First-principles data

- mercury hafnium chloride Hg<sub>3</sub>HfCl<sub>6</sub> (space group #2): HSE06+D3 ΔH<sub>f</sub> -1.30 eV atom⁻¹
- Hf2CS (space group R-3m): DFT (r2SCAN) density 11.06 g/cm^3, atomisation energy per atom 7.23 eV atom⁻¹, N(E<sub>F</sub>) 0.274 per eV per atom
- lithium hafnate (space group #15): hybrid DFT (HSE06) calculated energy gap 6.02 eV
- Nb-Re-Co compound Nb<sub>3</sub>ReCo<sub>2</sub> (space group #123): DFT (r2SCAN) cell volume per atom 15.2 Å³/atom
- L12 scandium trialuminide: a learned potential lowest antisite-pair formation energy from a machine-learning interatomic potential 2.71 eV, relative energy of the lowest alternative ordering in a small cell (MLIP) 85 meV atom⁻¹
- LiAl2Se3I (space group Cm): hybrid DFT (HSE06) calculated energy gap 3.23 eV
- Y-Pt compound Y<sub>5</sub>Pt<sub>4</sub> (space group #62): r2SCAN, from the Fermi surface average plasma frequency ω<sub>p</sub> 1.95 eV
- cesium yttrium selenide Cs<sub>2</sub>YSe<sub>6</sub> (space group #148): r2SCAN+rVV10 largest atom-resolved magnetic moment 0.08 μ_B, magnetization 0.04 T, abs(P(E<sub>F</sub>)) 76 %, E(lowest non-FM order) − E(FM) 4.3 meV per magnetic atom